| Compound | Space group | Case | Theory | Remark | Result | experimental value |
|---|---|---|---|---|---|---|
| BaSrMnZn2As2O2 | I4mm, no. 107 | +1% equibiaxial strain in (001) | MACE-MPA-0 (machine-learned potential) | - | total energy per atom referenced to zero strain 1.665 meV atom⁻¹; average in-plane normal stress (+ tensile, − compressive) 1.391 GPa | - |
| CdHg2ZnS4 | Ama2, no. 40 | - | Stillinger-Weber (force field) | - | arithmetic mean of the Voigt and Reuss shear moduli 27.50 GPa; polycrystalline Young's modulus (Hill) 72.60 GPa; frequency of the highest optical mode at Γ in the computed cell 419.4 1/cm; E − E(I-42m ordering) 7.309 meV atom⁻¹; isotropic Poisson ratio (VRH) 0.320; longitudinal sound speed in the polycrystalline material 4.094 km/s | - |
| Fe3Co2Ni5 | P3m1, no. 156 | - | r2SCAN meta-GGA | doubtful: it includes the strain energy of another functional's geometry | E_form 0.03 eV/atom | - |
| 2H-NbS2 | - | - | HSE06+D3(BJ) | - | bulk modulus B0 66 GPa | NbS2 (phase not stated): bulk modulus 57 GPa |
| HfO3 | Cmcm | +1% biaxial strain in the (010) plane | DFT-LDA | - | calculated band gap 3.03 eV | - |
| HgGa4As4Se | R3m, no. 160 | - | PET-MAD-S 1.6+D3(BJ) (machine-learned potential) | - | arithmetic mean of the Voigt and Reuss shear moduli 34.92 GPa; polycrystalline Young's modulus (Hill) 88.22 GPa; single-crystal elastic constant C11 111.5 GPa; single-crystal elastic constant C12 36.10 GPa; single-crystal elastic constant C13 32.21 GPa; single-crystal elastic constant C33 136.5 GPa | - |
| Co4Cu5Ni | P2/m | - | PET-OMat-S (machine-learned potential) | without LO-TO splitting | maximum zone-center phonon frequency (no LO-TO splitting) 273 1/cm | - |
| Mn2SnSe4 | I-42m, no. 121 | - | r2SCAN meta-GGA | without LO-TO splitting | maximum zone-center phonon frequency (no LO-TO splitting) 228 1/cm | - |
| Co2WGe2 | I4/mmm, no. 139 | - | HSE06 hybrid DFT | - | atomic volume 13.1 Å³/atom | - |
| TiFe2Si | Fm-3m | - | DFT-LDA | - | atomic volume 10.9 Å³/atom | - |
| AgSbTe2 | Amm2, no. 38 | - | DFT-LDA | doubtful: it includes the strain energy of another functional's geometry | total energy with respect to the Cmmm structure -13.17 meV atom⁻¹ | - |
| Na3PO4 | I-42m | - | r2SCAN meta-GGA | doubtful | hole effective mass (harmonic mean over directions) 7.671 mₑ | - |